Calculated properties

* 4H-SiC (P63mc), interstitial Au, 4H polytype, charge -1, on the Si site with 4 C at 1.88 to 1.89 Å: DFT (r2SCAN) (remark: such values missed their lab check; the frozen core may make Si's shifts 10 to 20% too large) initial-state Si 2p binding-energy shift from the perfect crystal (mean over 2 atoms 3.7 Å from the defect's centre, the lower in value of 2 sorts there) -0.59 eV, initial-state Si 2p binding-energy shift from the perfect crystal (one atom 3.7 Å from the defect's centre, the higher in value of 2 sorts there) -0.53 eV